First-principles data

We ran r2SCAN+D3(BJ) on CdSnS3 (R-3) and found that its formation enthalpy is -0.66 eV/atom.
When ZnIn2O4 (zinc indate) (No. 74) is calculated with DFT (LDA) (remark: doubtful: it includes the strain energy of another functional's geometry), the formation enthalpy is -1.81 eV/atom.
We ran mBEEF on Zn2MgSSe2 (No. 119) and found that its formation enthalpy is -0.99 eV/atom.
When Cr3PtN (Pm-3m) is calculated with SevenNet-0 (machine-learned potential) (remark: not the ground state), the formation enthalpy is -0.42 eV/atom.
We ran r2SCAN+rVV10 on TiHfSe2Te2 (No. 164) (remark: doubtful: it includes the strain energy of another functional's geometry) and found that its formation enthalpy is -1.09 eV/atom.
We ran DFT (PBEsol) on VB (vanadium monoboride) (No. 62) and found that its formation enthalpy is -0.90 eV/atom. Experimentally, VB (Cmcm) has a formation enthalpy of -33.1 kcal/mol (298 K).
We ran PBEsol+D3(BJ) on LiCaTeI (R3m) and found that its formation enthalpy is -1.33 eV/atom.
We ran DFT (LDA) on AlIn3P4 (No. 160) (remark: doubtful: it includes the strain energy of another functional's geometry) and found that its formation enthalpy is -0.29 eV/atom.
We ran MACE-MPA-0+D3(BJ) (machine-learned potential) on La2O3 (lanthanum oxide) (No. 62) and found that its formation enthalpy is -3.62 eV/atom. In experiments on La2O3 (P-3m1), the formation enthalpy is -1799 kJ/mol (298 K).
When CaHfN2 (I41/amd) is calculated with hybrid DFT (HSE06), the formation enthalpy is -1.59 eV/atom.
We ran r2SCAN+rVV10 on AgLu3O6 (No. 2) and found that its formation enthalpy is -3.00 eV/atom.
When Pd2P4S5O7 (No. 1) is calculated with WC (remark: doubtful: it includes the strain energy of another functional's geometry), the formation enthalpy is -1.07 eV/atom.
We ran SOGGA on CoYSi (No. 129) and found that its formation enthalpy is -0.84 eV/atom.
We ran DFT (PBEsol) on W3V2C5 (No. 38) and found that its formation enthalpy is -0.19 eV/atom.
We ran r2SCAN+rVV10 on AlAu2NaF6 (No. 148) and found that its formation enthalpy is -2.28 eV/atom.
We ran DFT (r2SCAN) on Ga4As3Bi (No. 215) and found that its formation enthalpy is -0.30 eV/atom.
When BaIrF6 (R-3m) is calculated with SCAN (remark: doubtful: it includes the strain energy of another functional's geometry), the formation enthalpy is -2.69 eV/atom.
We ran hybrid DFT (HSE06) on Al3In3PAs5 (No. 156) (remark: doubtful: it includes the strain energy of another functional's geometry) and found that its formation enthalpy is -0.47 eV/atom.
When AuSO4 (gold(II) sulfate) (No. 82) is calculated with r2SCAN+D4, the formation enthalpy is -0.84 eV/atom.
We ran WC on Cu2Pd3Mg (No. 164) (remark: doubtful: it includes the strain energy of another functional's geometry) and found that its formation enthalpy is -0.37 eV/atom.
When Mg2Ba2P2O (No. 139) is calculated with GAM, the formation enthalpy is -0.93 eV/atom.
When In4AgNi (No. 123) is calculated with DFT (LDA) (remark: doubtful: it includes the strain energy of another functional's geometry), the formation enthalpy is -0.10 eV/atom.
We ran optPBE-vdW on BaSe2O6 (R3) and found that its formation enthalpy is -1.20 eV/atom.
We ran BEEF-vdW on Na2MgCdAs2 (P-4m2) and found that its formation enthalpy is -0.49 eV/atom.